Computed values

Calculations on spinel MgSc2S4(110) on orthorhombic Ca2Ge(011) with r²SCAN+rVV10 with HSE06 band edges yield a valence band offset Ev(MgSc2S4) − Ev(Ca2Ge) of -2.74 eV and a conduction band offset Ec(MgSc2S4) − Ec(Ca2Ge) of -0.828 eV. With r²SCAN+rVV10 with HSE06 band edges, we obtain for t-HfO2(100) on β-TeO3(11-20), lattice match 2 a valence band offset Ev(HfO2) − Ev(TeO3) of 1.44 eV and a conduction band offset Ec(HfO2) − Ec(TeO3) of 4.60 eV. Calculations on Pm-3m ScF3(110) on F-43m CuBr(110) with r²SCAN+rVV10 with HSE06 band edges yield a valence band offset Ev(ScF3) − Ev(CuBr) of -5.35 eV and a conduction band offset Ec(ScF3) − Ec(CuBr) of 1.26 eV. With r²SCAN+rVV10 with HSE06 band edges, we obtain for hexagonal BN(0001) on cubic PbS(100), lattice match 3 a valence band offset Ev(BN) − Ev(PbS) of -1.90 eV and a conduction band offset Ec(BN) − Ec(PbS) of 3.18 eV.